Calculated properties

At the RPBE level, the neutral point defect V_Sr in SrAlSi (#187) (cell size N_atoms = 24) shows a density of states within about 0.4 eV of the Fermi level of 0.365 states/eV per atom.
At the r²SCAN level, the point defect Cu_Ni in nickel (#225) (1 out of 27) shows a density of states within about 0.4 eV of the Fermi level of 1.145 states/eV per atom, a spin polarisation near the Fermi level of -73.82 % and a largest spin moment on one atom of 0.758 μB.